Calculations on the recoil ejection of HfF5 from the surface of HfO2(-111) (monoclinic, fluorinated, 18.3 F/nm²) (Hf at z_top − 1.78 Å (z_top = highest atom), HfF5 kicked as one unit along the outward normal with its shared ligands, bonded to the surface via 3 Hf-O and 7 F-Hf, A = 1.31 nm², T = 0 K, 11.4 eV recoil, single trajectory) with r2SCAN molecular dynamics (remark: may be off, as the trajectory didn't conserve energy well) yield a potential energy change ΔV at 20.04 fs along the trajectory of 2.22 eV, a potential energy change ΔV at 44.04 fs along the trajectory of 3.25 eV, a potential energy change ΔV at 74.04 fs along the trajectory of 6.21 eV, a potential energy change ΔV at 109.49 fs along the trajectory of 6.94 eV, a potential energy change ΔV at 157.51 fs along the trajectory of 7.84 eV and a potential energy change ΔV at 214.01 fs along the trajectory of 7.05 eV. With r2SCAN molecular dynamics, we obtain for one impact of a neutral 25 eV Cl atom on free monolayer of h-BN (incident along the normal, on a line that passes 0.71 Å from B at the top and 0.73 Å from N at the top, slab at 0 K, depths below the host's highest atom, negative above it) (remark: one trajectory, not a mean) a potential energy change ΔV at 323.4 fs along the trajectory of 7.63 eV and a potential energy change ΔV at 364.9 fs along the trajectory of 7.44 eV. Calculations on the ligand transfer F* + Ga(NMe2)3 → NMe2* + GaF(NMe2)2, which hands NMe2 to a top Li atom (originally bonded to 5 F) on LiF (100) (periodic surface cell, 1.18 nm² in area) with r2SCAN+rVV10 (remark: not checked against measurements) yield an adsorption energy before reaction (negative if bound) of -1.11 eV and an overall reaction energy for the lowest-energy surface structure found, separated reactants to separated products of 2.25 eV. With DFT-r2SCAN, we obtain for an O atom (bonded to 4 Zn at 1.87 to 2.02 Å) (the lower in coupling of 2 such) in a-Ga-Zn-O (cation ratio Ga:Zn = 1:5) (pristine, quenched model 6) (remark: such values missed their lab check; a learned potential made the glass; the sign means little, as η is near 1) a nuclear quadrupole coupling constant C_Q of ¹⁷O of 2.35 MHz and an asymmetry parameter η of the electric field gradient tensor of 0.98. Calculations on Ge_Sb at the Sb core of the 30° Shockley partial dislocation in cubic gallium antimonide (GaSb) (space group F-43m, no. 216) (Burgers vector 1/6⟨112⟩, line along ⟨110⟩, glide plane (111), core structure: glide set, with its core atoms paired along the line, one defect per 17.3 Å of line) with DFT-r2SCAN yield a nearest-neighbor distance of Ge in bulk, q = -1 of 2.46 angstrom and a Lowdin charge of Ge, bulk defect in charge state -1 of -0.10 e. Calculations on the reaction SiIOCH(CH2N(CH3)2)(CH3)* → SiOCH(CH2N(CH3)2)(CH3)* + I* on Ni/Si-terminated NiSi(010) (axes b < a < c) with r2SCAN+rVV10//rev-vdW-DF2 (remark: the same calculation in rev-vdW-DF2 missed its lab check) yield a transition-state energy relative to the adsorbed reactant of 0.31 eV. Calculations on the C_{As}–Vac_{Ga} complex in zinc-blende gallium arsenide (spin magnetic moments of 1 and 2 μB in charge states -1 and -2, respectively, metastable in charge state -1) with DD-r2SCAN (remark: may be a broken-symmetry spin state; the pair isn't bound at some charges) yield a configuration coordinate displacement ΔQ for the -1/-2 transition of 3.37 amu^½ Å and a peak atomic displacement for the -1/-2 charge-state pair of 0.27 angstrom. Calculations on an interstitial O2 molecule in amorphous Ga-Zn oxide (Ga:Zn = 1:1) (charge 0, as a triplet O2 molecule, with O bonded to Zn at 2.33 Å, and O bonded to no metal) with DFT-r2SCAN (remark: a learned potential made the glass) yield an O–O bond length of 1.218 angstrom, a highest local vibrational mode frequency of the defect (harmonic, frozen host) of 1474 cm⁻¹ and an average partial charge of that oxygen from Bader analysis of -0.08 e. Calculations on NH3 on F/Ir(211) at an F precoverage of 14.6 atoms/nm² (slab area 1.09 × 10⁻¹⁴ cm² per cell) with RPBE//rev-vdW-DF2 (remark: the same calculation in rev-vdW-DF2 missed its lab check on clean surfaces; the layer has a lower arrangement that the search missed) yield an adsorption energy E_ads (negative = bound) of -2.17 eV. With optB88-vdW on rev-vdW-DF2 geometries, we obtain for an ordered monolayer of the phosphonic acid C18H39O3P (R-PO(OH)2 → RPO3H* + ½ H2, R = octadecyl) on clean cobalt (0001) surface (4.76 molecules/nm², 1 per cell) (remark: not checked against measurements; noisy by about 0.05 eV) a WF of the uncoated surface of 5.24 eV. With r2SCAN on r2SCAN+rVV10 geometries, we obtain for the reaction C=C + HBr → C(Br)-CH of one molecule with one C=C bond in hydrogenated amorphous carbon (a-C:H) with 36% H (modelled as C96H54) (at one 1.37 Å bond picked for a low product, with the attacked C bonded to 1 H and 2 C, and the double bond's other C to 3 C at angles of 108° and 127° to the bond) (remark: barely checked against measurements; the glass is a bond-switching model; probably about 0.2 eV too low, to judge by coupled cluster on molecules; the highest of 2 saddles) a transition state energy ETS (referenced to the free gas and pristine glass) of 1.60 eV. Calculations on a freestanding Hf0.5Zr0.5O2 membrane with (111) faces and 6 cation layers, derived from the polar oIII polymorph (Pca2_1) (polar axis c, Hf and Zr in alternate planes, with 1 × (OH⁻ added on the positive face and H⁺ added on the negative face), doped with 1 Ti for Hf per 45 Å² cell, dopants in the outermost cation layer at the polarization's negative face) with PBEsol on r2SCAN+rVV10 geometries (remark: the same calculation in r2SCAN+rVV10 missed its lab check) yield a Ti segregation energy relative to the film centre (negative if favourable) of -0.269 eV per Ti. Calculations on a C atom (bonded to 1 O at 1.44 Å and 3 Si at 1.90 to 1.93 Å; 2.5 Å from the defect's centre; 0.1 Å into the 4H-SiC from the interface) at interstitial H (charge +1; 2.1 Å into the 4H-SiC from the interface) in a stack of 4H-SiC(1-100) with an overlayer of SiO2 with r2SCAN ΔSCF on HSE06 geometries (remark: atoms' shifts narrowly missed their lab check; one small model of the interface) yield a C 1s binding energy shift with respect to the average in the interior of defect-free 4H-SiC of 2.65 eV. Calculations on polar orthorhombic (Pca21) HfO2 with In on 6.25% of the cation sites and compensating vacancies on 1.56% of the O sites ((111) film at 0% biaxial strain, one quasi-random Hf30In2O63 cell, uniform polarization reversal with the polar and spacer layers swapping roles) with r2SCAN+rVV10 (remark: not checked against measurements) yield an energy difference between the reversed and initial states at fixed dopant positions of 8.1 meV per formula unit, a Psp (half the switching charge along c) of 50.2 μC cm⁻² and an out-of-plane Ps of 29.3 μC cm⁻². With rev-vdW-DF2, we obtain for Hf(HF)NF* → HfNF* + HF* on Hf/N-terminated HfN(100) (remark: freeing the products takes more than this barrier; a reactant or product has no intact minimum) a dTS(Hf-F), breaking bond of 3.28 angstrom, a magnitude of the imaginary frequency at the transition state in the rigid-slab approximation of 63 cm⁻¹, a transition-state net Bader charge of the adsorbate of -0.96 e and a change in forward activation energy on including zero-point energy of 0.00 eV. Calculations on polar orthorhombic (Pca21) Hf0.5Zr0.5O2 with uncompensated vacancies on 1.56% of the O sites (clamped to the polar phase's (111) plane at +2% biaxial strain, in its own lowest orientation, one quasi-random Hf16Zr16O63 cell) with r2SCAN+rVV10 (remark: not checked against measurements) yield a pseudocubic lattice parameter, shortest axis of 5.082 angstrom, an intermediate edge length of the pseudocubic cell of 5.089 angstrom and a longest cell edge in the pseudocubic setting of 5.298 angstrom. Calculations on the As_{N}–Mn_{Ga} complex in hexagonal gallium nitride (charge-state-specific ground-state geometry) with DD-r2SCAN (remark: not checked against measurements) yield a lowest principal value of the defect elastic dipole, q = -1, Fermi energy at the valence-band maximum (expansion positive) of 25.8 eV, a second-largest principal value of the elastic dipole tensor Pij at q = -1 with the Fermi level at the valence band edge (positive sign for expansion) of 26.8 eV and an elastic dipole tensor, max. principal value (q = -1, EF at VBM, > 0 for expansion) of 26.8 eV. Calculations on the reaction Cu* + 2 HCl(g) + NH3(g) → Cu vacancy holding 2 H + CuCl2(NH3)(g) at a top Cu atom (originally bonded to 3 O) on bare (111) facet of CuO (periodic surface cell, 1.39 nm² in area) with rev-vdW-DF2//r2SCAN+rVV10 (remark: not checked against measurements; another spin state is close in energy; its electronic state is in doubt; r2SCAN+rVV10 distorts this crystal's cell) yield an overall reaction energy per removed atom of -1.32 eV. Calculations on the point defect P_{i} in cubic indium phosphide (space group F-43m, no. 216) (total spin moment of 1 μB in the 0 charge state and 0 μB in the -1 charge state) with DFT-HSE06 (remark: such values missed their lab check) yield a relaxation energy in charge state 0, from the equilibrium geometry of charge state -1 of 0.34 eV, a Huang–Rhys factor S for relaxation in charge state 0 from the geometry of charge state -1 of 40, an effective harmonic phonon energy of the q = 0 potential energy curve in the 0/-1 configuration coordinate diagram of 8 meV, a relaxation energy in charge state -1, from the equilibrium geometry of charge state 0 of 0.32 eV, a Huang–Rhys factor S for relaxation in charge state -1 from the geometry of charge state 0 of 25 and an effective harmonic phonon energy of the q = -1 potential energy curve in the 0/-1 configuration coordinate diagram of 12 meV. With DFT-HSE06, we obtain for the point defect Be_{Si} in zinc-blende silicon carbide (3C polytype, charge -1, spin 1/2, about C3v symmetry, nucleus: Si with 4 C at 1.86 to 1.90 Å, 1.86 Å from the atom with the most spin, mean of 3 alike) (remark: the isotropic part lacks core polarization) an eigenvalue of A(²⁹Si) closest to zero of 25.5 MHz, a middle principal silicon-29 HFC value by magnitude of 26.1 MHz and a largest-magnitude principal value of the ²⁹Si hyperfine tensor of 28.0 MHz. With DFT-r2SCAN, we obtain for CuSbP2S6 (monolayer, CuInP2S6-type) (dipole-up state, relaxation started from a polar geometry) (remark: not checked against measurements) a valence band maximum with respect to the top-surface vacuum level of -5.817 eV and an E_CBM − E_vac (top side) of -3.821 eV. With DFT-r2SCAN, we obtain for a Zn atom (neighbours O at 1.97, 1.97, 1.99 and 1.99 Å; nearest metal Zn at 2.84 Å; 4.66 Å from the defect) at an O vacancy holding one H (charge 0; as H on metal; the missing O was bonded to 1 In, 1 Ga and 2 Zn; nearest metals Ga at 2.0 Å, Zn at 2.2 Å, In at 2.3 Å, Zn at 2.4 Å and In at 3.5 Å) in amorphous InGaZnO4 (remark: not checked against measurements; a learned potential made the glass; it may ionize in a larger cell; the isotropic part lacks core polarization; this form is never the stable one in HSE06) a zinc-67 isotropic hyperfine constant of 28.5 MHz, a ⁶⁷Zn HFC tensor principal value of least magnitude of 27.8 MHz, an intermediate-magnitude principal value of the ⁶⁷Zn hyperfine tensor of 27.9 MHz and a ⁶⁷Zn hyperfine coupling Azz (largest-magnitude principal value) of 29.9 MHz. Calculations on the band of the Si-O stretch of OH bonded to Si (mixed with the bend of OH bonded to Si; motion of the slab's own bonds; 6 modes per cell) at the reacting site before the step O-H* + SiMe2(NMe2)2 → O-SiMe2(NMe2)* + HNMe2 on low-cristobalite SiO2(101) (single-silanol coverage: 4.9 nm⁻²) (computational cell 1.6 nm² in area) with r2SCAN+rVV10 (remark: such values missed their lab check in r2SCAN+rVV10) yield an intensity-weighted harmonic frequency ΣI_iω_i/ΣI_i of 916 cm⁻¹ and a harmonic freq. (deuterated, H → D) of 879 cm⁻¹. With DFT-r2SCAN, we obtain for an In atom (with a share of the trapped electrons; neighbours O at 2.21, 2.23, 2.29 and 2.42 Å; nearest metal In at 3.22 Å; 1.77 Å from the defect) at an O vacancy (charge 0; the missing O was bonded to 4 In; nearest metals In at 1.8 Å, In at 2.1 Å, In at 2.4 Å, In at 2.6 Å and In at 3.8 Å) in non-crystalline In–Ga–Zn oxide with [In]:[Ga]:[Zn] = 3:1:1 (remark: such values missed their lab check, which had only other elements; a learned potential made the glass) a ¹¹⁵In quadrupole coupling C_Q (eQV_zz/h) of 229 MHz and an asymmetry parameter η of the electric field gradient tensor of 0.30. With CCSD(T)//ωB97X-D3(BJ), we obtain for GeF3(OH2)⁺ formation from gas-phase GeF4(OH2) (e⁻ + GeF4(OH2) → GeF3(OH2)⁺ + F + 2e⁻) (remark: not checked against measurements) a minimum energy thermochemically required for the reaction at 0 K of 12.96 eV. With DFT-PBEsol, we obtain for cubic strontium fluoride (SrF2) (space group Fm-3m, no. 225) (fluorite structure, uniaxial tension along [111], all other stress components relaxed) (remark: the same calculation in r2SCAN missed its lab check) an ideal tensile strength (first maximum of the true stress) of 6.40 GPa. Calculations on an ordered monolayer of the sulfonic acid C8H18O3S (R-SO3H → RSO3* + ½ H2, R = octyl) on bare Ta(110) (4.35 molecules per nm², 1 per cell) with BEEF-vdW on rev-vdW-DF2 geometries (remark: not checked against measurements) yield a ΔE_rxn per molecule (vs uncoated surface + gas, negative if favourable) of -2.73 eV and a WF of the uncoated surface of 5.01 eV. Calculations on the point defect Ir_{Zn} in wurtzite zinc oxide (charge 0, spin 3/2, about C3v symmetry, nucleus: Zn with 4 O at 1.96 to 1.98 Å, 3.26 Å from the atom with the most spin, mean of 6 alike) with r2SCAN on HSE06 geometries (remark: the isotropic part lacks core polarization) yield an a_iso(⁶⁷Zn) of -1.36 MHz and an axial component (A∥ − A_iso)/2 of the ⁶⁷Zn hyperfine tensor of -0.23 MHz. With DFT-r2SCAN, we obtain for an O atom (bonded to 2 In, 1 Ga and 1 Zn; 2.96 Å from the defect) at interstitial H (charge +1; as a hydroxyl; nearest metals In at 2.5 Å, In at 2.6 Å, In at 2.8 Å, In at 2.9 Å and Ga at 3.1 Å) in non-crystalline In–Ga–Zn oxide with [In]:[Ga]:[Zn] = 2:3:1 (remark: such values missed their lab check; a learned potential made the glass) a nuclear quadrupole coupling constant C_Q of ¹⁷O of -1.28 MHz and an asymmetry parameter η of the electric field gradient tensor of 0.40. With DFT-r2SCAN, we obtain for cleavage fracture on a (100) plane decorated with Cl_N substitutional defects in cubic titanium nitride (TiN) (space group Fm-3m, no. 225) (Cl sheet, 2.79 per nm² or 1 per 4 primitive cells of the plane, charge-balanced cell, separation between atomic planes 2.12 Å apart, outermost atoms Ti and N on either side) a cohesive stress at a rigid separation of 2.2 Å of 2.39 GPa. With RPBE on r2SCAN+rVV10 geometries, we obtain for a shorted capacitor of wurtzite Al0.67Sc0.33N (0001) between Mo(110) electrodes (8 cation planes thick, ordered alloy with zigzag chains of the rarer cation, bcc Mo strained to fit the film, abrupt single-domain model, with Sc in place of all the outermost cations at its top interface, at the bottom electrode) (remark: the same calculation in r2SCAN+rVV10 missed its lab check; carriers spilled into the film in r2SCAN+rVV10, so barriers and fields reflect a pinned band edge, not the interface; includes any change in the interface's bonding) an n-type SBH difference between polarization states (away from minus toward the electrode) of -0.58 eV. Calculations on a Ga atom (neighbours O at 1.85, 1.92, 1.96, 1.99 and 2.00 Å; nearest metal Zn at 2.85 Å) in non-crystalline In–Ga–Zn oxide with [In]:[Ga]:[Zn] = 2:1:3 (pristine, quenched model 6) with DFT-r2SCAN (remark: not checked against measurements; a learned potential made the glass) yield a ΔEB(Ga 1s, initial state) with respect to the pristine-film Ga average of -0.29 eV.